First-principles data

At the transition-state theory on RPBE level, a single rhodium adatom at an A-type step, with its square microfacet, on Ni(111) (remark: the same calculation in r2SCAN+rVV10 missed its lab check on barriers; the prefactor is assumed, and may be tenfold off) shows a rate per path of descending the step by exchange (25 °C) of 1e+09 s⁻¹, a rate per path of descending the step by exchange (100 °C) of 4.7e+09 s⁻¹, a rate per path of descending the step by exchange (250 °C) of 2.6e+10 s⁻¹ and a rate per path of descending the step by exchange (400 °C) of 6.8e+10 s⁻¹.
At the transition-state theory on RPBE with r2SCAN+rVV10's prefactor level, a single tungsten adatom at an A-type step, with its square microfacet, on Ir(111) (remark: the same calculation in r2SCAN+rVV10 missed its lab check on barriers; the prefactor is assumed, and may be tenfold off) shows a rate per path of descending the step by exchange (25 °C) of 970 s⁻¹, a rate per path of descending the step by exchange (100 °C) of 79000 s⁻¹, a rate per path of descending the step by exchange (250 °C) of 1.2e+07 s⁻¹ and a rate per path of descending the step by exchange (400 °C) of 1.9e+08 s⁻¹.